r²SCAN+rVV10 run on a 3-atom Au cluster on Si(111), with one H on each top Si atom, lowest form found, including any reaction with the surface (remark: this method missed its lab check; it reacts with the surface, and a lower structure may well be missing) finished: binding energy per atom against isolated adatoms (positive if bound) = 1.45 eV, energy per atom relative to the bulk metal = 1.20 eV, binding energy per atom against free atoms (positive if bound) = 2.62 eV